Calculated properties

When MoO2Cl2 adsorbed at the bare (100) facet of ZrN (coverage 0.73 per nm², intact) is calculated with r2SCAN+rVV10, the shortest bond from adsorbate Cl to surface Zr is 2.55 angstrom, the shortest bond from adsorbate Mo to surface N is 2.11 angstrom, the shortest bond from adsorbate O to surface Zr is 2.00 angstrom, the maximum change in Mo–Cl bond length upon adsorption is 0.357 angstrom and the maximum change in Mo–O bond length upon adsorption is 0.233 angstrom.